Calculated properties

r2SCAN ΔSCF run on amorphous In-Ga-Zn oxide (In:Ga:Zn = 2:2:1), Zn atom (neighbours O at 1.90, 2.02, 2.07 and 2.11 Å; nearest metal In at 3.07 Å; 3.83 Å from the defect) at interstitial H (charge +1; as a hydroxyl; nearest metals Ga at 2.2 Å, Ga at 2.5 Å, Ga at 2.7 Å, In at 2.8 Å and Ga at 3.3 Å) (remark: not checked against measurements; a learned potential made the glass; without the cell's charged background, about 0.2 eV higher per unit of positive charge) finished: Zn 2p core-level shift (CLS) from the mean Zn binding energy in the pristine film = 0.11 eV
r²SCAN run on amorphous indium zinc oxide with an atomic In:Zn ratio of 1:5, Zn atom (bonded to 3 O; to 4 O without the defect; 2.64 Å from the defect) at an O vacancy holding one H (charge +1; as H on metal; the missing O was bonded to 4 Zn; nearest metals Zn at 2.0 Å, Zn at 2.1 Å, Zn at 2.2 Å, Zn at 2.6 Å and Zn at 3.6 Å) (remark: not checked against measurements; a learned potential made the glass; includes a lasting rearrangement of the glass; without the cell's charged background, about 0.2 eV higher per unit of positive charge; with the core hole its sign may differ) finished: Zn 1s binding energy shift without final-state effects, relative to the Zn average in the defect-free film = 1.21 eV, initial-state zinc 1s core-electron binding energy minus that of the same atom without the defect = 0.78 eV
scalar-relativistic r2SCAN run on neutral He atom interacting with a neutral Hg atom in vacuum, spin treatment: unrestricted, state: lowest found finished: difference between the numbers of majority- and minority-spin electrons at 1.4 Å = 0.00, difference between the numbers of majority- and minority-spin electrons at 1.5 Å = 0.00, difference between the numbers of majority- and minority-spin electrons at 1.6 Å = 0.00, difference between the numbers of majority- and minority-spin electrons at 1.8 Å = 0.00, difference between the numbers of majority- and minority-spin electrons at 2 Å = 0.00, difference between the numbers of majority- and minority-spin electrons at 2.2 Å = 0.00
PBEsol on r2SCAN geometries run on orthorhombic Hf0.5Zr0.5O2 between W(001) electrodes with 6.0 more O per nm², Al on Zr's site (3.1 Å into the orthorhombic Hf0.5Zr0.5O2 from the electrode's outer plane that the polarization points towards; nearest its centre are Al at 0.0 Å, O at 1.8 Å and O at 1.8 Å) in a stack (remark: atoms' shifts narrowly missed their lab check; one small model of the interface; the stack has a lower, rebuilt form) finished: change in initial-state O 1s binding energy caused by the defect at one atom 3.0 Å from its centre = -0.14 eV, defect-induced chemical shift of the tungsten 4f binding energy (initial state, one atom, lower-valued of 2 environments at 3.3 Å from the defect centre) = 0.21 eV, defect-induced ΔEB(W 4f) (initial state, one atom 3.3 Å from the defect center, higher of 2 distinct values there) = 0.30 eV, change in initial-state Hf 4f binding energy caused by the defect at one atom 3.3 Å from its centre = -0.06 eV, change in initial-state Hf 4f binding energy caused by the defect at one atom 3.4 Å from its centre = -0.07 eV, defect-induced chemical shift of the zirconium 3d binding energy (initial state, one atom, lower-valued of 2 environments at 3.5 Å from the defect centre) = 0.17 eV
B2GP-PLYP-D3(BJ)//ωB97X-D3(BJ) run on gas-phase EI fragmentation AlH₃ + e⁻ → [AlH₂]⁺ + H + 2e⁻ (remark: not checked against measurements) finished: thermochemical threshold at 0 K = 10.57 eV
HSE06 ΔSCF on r2SCAN+rVV10 geometries run on pristine p(2×2)-reconstructed Si(100) with buckled dimers, Br atom (bonded to Si of the surface) of reacted TiBr4 (split into Br3Ti (on Si) and Br (on Si)), areal coverage of 0.85 per square nanometer (remark: its lab check passed, but had no case like this; other products may be lower) finished: Br 3d5/2 XPS peak position on a binding-energy scale zeroed at the adsorbate-free surface's vacuum level and calibrated with one measured line = 73.92 eV
r2SCAN+rVV10 run on β-Si₃N₄(0001) with surface group densities of 6.0 nm⁻² for NH₂ and 6.0 nm⁻² for NH, etch step (*N)2(*NH)Si(OH) + H2O(g) → (*N)2Si(OH)2···*NH2 (H2O adding across the Si-N back bond (to *NH)), 1.50 nm² slab model finished: Si-O distance at the transition state (a bond that the reaction forms) = 2.24 Å, N-H distance at the transition state (a bond that the reaction forms) = 1.08 Å, scissile O–H bond length in the transition structure = 1.46 angstrom, lower bound on the magnitude of the TS imaginary frequency = 314 1/cm
B2GP-PLYP-D3(BJ)//ωB97X-D3(BJ) run on the gas-phase dissociative ionization e⁻ + ReOCl → ReO⁺ + Cl + 2 e⁻ (remark: not checked against measurements; a ground state's spin is unsure) finished: thermochemical threshold at 0 K = 13.58 eV
r2SCAN ΔSCF on r2SCAN+rVV10 geometries run on clean amorphous InGaZnO₄ surface, N atom (in C10H30N5Ta; bonded to 2 C and Ta; one of 3 alike) of reacted Ta(NMe2)5 (split into C8H24N4Ta (on Ga and O) and C2H6N (on Ga)), areal coverage of 0.86 per square nanometer (remark: not checked against measurements; one small patch, and a learned potential made the glass; other products may be lower) finished: core-level N 1s binding-energy shift (relative to N bonded to 2 C and Ta in gaseous Ta(NMe2)5, the mean over its unlike such atoms) = 0.99 eV, initial-state part of the N 1s shift (relative to N bonded to 2 C and Ta in gaseous Ta(NMe2)5, the mean over its unlike such atoms) = 1.84 eV, final-state (screening) part of the N 1s shift (relative to N bonded to 2 C and Ta in gaseous Ta(NMe2)5, the mean over its unlike such atoms) = -0.85 eV
PBE0-D3(BJ)/SMD//B3LYP-D4 run on Si-Si bond scission (Si cluster model: SiH₂(SiH₃)-SiH₃, etchant: aqueous HO₂⁻, O-O bond unbroken), 3 added explicit waters, c(etchant) = 1 mol/L, along the associative path (remark: this method missed its lab check) finished: free energy of the pre-reaction complex with respect to the isolated reactants at 25 °C = 27.7 kJ/mol, Gibbs free energy change at 25 °C from the separated reactants to transition state 1 (Si-O bond-forming step) = 33.1 kJ/mol, G_rel of the 1st intermediate (adduct, T = 25 °C, referenced to separated reactants) = 25.1 kJ/mol, Gibbs free energy of the second intermediate (bond cleaved, new group on the central atom) relative to the separated reactants at 25 °C = 61.6 kJ/mol, ΔGPC relative to isolated reactants (T = 25 °C) = -39.7 kJ/mol
PBEsol ΔSCF on r2SCAN+rVV10 geometries run on (101)-oriented α-cristobalite SiO₂ with a single-silanol surface concentration of 4.9 × 10¹⁴ cm⁻², C atom (in C6H20HfN3O3Zr; bonded to 3 H and N; one of 6 alike) of the adsorbed product of the step Zr-O-H* + Hf(NMe2)4 → Zr-O-Hf(NMe2)3* + HNMe2 (earlier: ZrCl4 binds at O-H and loses Cl as HCl, then H2O replaces the grafted group's Cl with OH, releasing HCl (three times)), areal coverage of 0.61 per square nanometer (remark: not checked against measurements; the product may have lower forms) finished: C 1s binding energy shift relative to C bonded to 3 H and one N in gas-phase TDMAH = -0.26 eV
a collision-limit estimate on ωB97M(2)//PBE0-D3(BJ) run on gas-phase reaction AsCl2(OtBu) → AsCl2 + OtBu (remark: not checked against measurements) finished: log10(k∞,max/s⁻¹) at 200 °C = -14.9, log10(k∞,max/s⁻¹) at 300 °C = -8.9, log10(k∞,max/s⁻¹) at 400 °C = -4.7
ωB97M-V//r2SCAN+rVV10 run on HfCp(NMe2)3 adsorbed on hydroxylated monoclinic HfO2(-111), with 2.3 terminal OH, 2.3 bridging OH and 2.3 H2O per nm², coverage 0.76 per nm², intact (remark: not checked against measurements) finished: adsorption energy (negative if bound) = -1.15 eV
r²SCAN run on tetragonal MgPt₅P [P4/mmm], r2SCAN-optimized geometry finished: product of bulk resistivity and electron mean free path for current along a, with constant mean free path = 15.4 ×10⁻¹⁶ Ω m², ρ₀λ product along c (constant mean free path approximation) = 14.6 ×10⁻¹⁶ Ω m², resistivity-mean free path product ρλ in the constant-λ approximation (from the orientationally averaged conductivity) = 15.1 ×10⁻¹⁶ Ω m²
HSE06 on r2SCAN geometries run on amorphous In-Ga-Zn oxide (In:Ga:Zn = 4:2:3), metal atom (of those within 4 Å) whose 1s level changes most at interstitial H (charge +1) (remark: such values missed their lab check, which had only other elements; a learned potential made the glass; some sites aren't minima in HSE06; some sites include a lasting rearrangement of the glass) finished: mean absolute ¹¹⁵In NQCC (C_Q) for 9 sites occupied by In = 211 MHz, smallest absolute ¹¹⁵In quadrupole coupling constant C_Q among 9 sites where the atom is In = 42 MHz, largest absolute ¹¹⁵In quadrupole coupling constant C_Q among 9 sites where the atom is In = 366 MHz, 1σ scatter of absolute ¹¹⁵In C_Q values over 9 sites occupied by In = 94 MHz, mean abs(C_Q) of ¹¹⁵In bonded to 5 O (5 sites) = 219 MHz, mean abs(C_Q) of ¹¹⁵In bonded to 6 O (3 sites) = 204 MHz
rev-vdW-DF2//r2SCAN+rVV10 run on bare Ru(0001) slab, H2O adsorbed on a full inhibitor layer of hexamethyldisilazane (bound by SiMe3(NHSiMe3) → Si2C6H18N* + ½ H2; 1.9 per nm²), slab cell with a surface area of 1.57 nm² (remark: r2SCAN+rVV10 missed its lab check on layers' densities and losses) finished: molecular adsorption energy, E(surface + molecule) − E(surface) − E(molecule) = -0.47 eV